Calculated properties

HISS gives a Zr-on-Fe substitution (Zr_Fe) in FeGa3 (space group P4_2/mnm) (1 out of 8) a computed widest DOS gap near the Fermi level EF of 0.638 eV and a computed energy gap between occupied and unoccupied states of 0.638 eV.